Calculated properties

- SrCa2Ga [No. 63]: r²SCAN ρλ product along the least favorable axis 80.7 ×10⁻¹⁶ Ω m², degree of spin polarization of the current 31 %
- Zr3Ru2Cu [No. 123]: r²SCAN ρλ product along the least favorable axis 27.7 ×10⁻¹⁶ Ω m²
- ZrCoAl3 [No. 62]: r²SCAN ρλ product along the least favorable axis 33.3 ×10⁻¹⁶ Ω m²
- Mg2Au2Zn [P4/mbm]: r²SCAN ρλ product along the least favorable axis 10.7 ×10⁻¹⁶ Ω m²
- Hf2MnGa [No. 123]: r²SCAN ρλ product along the least favorable axis 38.0 ×10⁻¹⁶ Ω m²
- LaMgPt [No. 11]: r²SCAN ρλ product along the least favorable axis 40.6 ×10⁻¹⁶ Ω m²
- BaCa4Rh2 [No. 46]: r²SCAN ρλ product along the least favorable axis 62.4 ×10⁻¹⁶ Ω m²
- Y2Pd6Sn [No. 164]: r²SCAN ρλ product along the least favorable axis 28.6 ×10⁻¹⁶ Ω m²
- TiCr [P21/m]: r²SCAN ρλ product along the least favorable axis 30.3 ×10⁻¹⁶ Ω m²
- μ-Nb6Fe7: r²SCAN ρλ product along the least favorable axis 43.7 ×10⁻¹⁶ Ω m²
- MnRhPt2 [No. 65]: r²SCAN ρλ product along the least favorable axis 13.7 ×10⁻¹⁶ Ω m²
- Zr2FeCo [No. 123]: r²SCAN ρλ product along the least favorable axis 13.1 ×10⁻¹⁶ Ω m², degree of spin polarization of the current 47 %
- La3Al3Ge2 [Cmcm]: r²SCAN ρλ product along the least favorable axis 29.3 ×10⁻¹⁶ Ω m²
- Ta2MoTe6 [No. 8]: r²SCAN+rVV10 ρλ product along the least favorable axis 237 ×10⁻¹⁶ Ω m²
- Ba2AuIn3Sn4 [No. 115]: r²SCAN ρλ product along the least favorable axis 120 ×10⁻¹⁶ Ω m²
- RhZn2 [No. 62]: r²SCAN ρλ product along the least favorable axis 22.6 ×10⁻¹⁶ Ω m²
- La4CoBi [C2/m]: r²SCAN ρλ product along the least favorable axis 53.9 ×10⁻¹⁶ Ω m²
- MoCo2Rh [No. 63]: r²SCAN ρλ product along the least favorable axis 20.0 ×10⁻¹⁶ Ω m²
- LaMn2Si2B [No. 123]: r²SCAN ρλ product along the least favorable axis 23.3 ×10⁻¹⁶ Ω m², degree of spin polarization of the current 16 %
- GeSiTe3 [No. 162]: r²SCAN+rVV10 ρλ product along the least favorable axis 36.6 ×10⁻¹⁶ Ω m²
- Zr2Ni2Si [No. 15]: r²SCAN ρλ product along the least favorable axis 18.1 ×10⁻¹⁶ Ω m²
- La11Cu4Al9 [No. 65]: r²SCAN ρλ product along the least favorable axis 59.8 ×10⁻¹⁶ Ω m²
- Hf3Ti3GaSb2 [No. 189]: r²SCAN ρλ product along the least favorable axis 88.8 ×10⁻¹⁶ Ω m²
- Hf3CP [No. 63]: r²SCAN ρλ product along the least favorable axis 27.6 ×10⁻¹⁶ Ω m²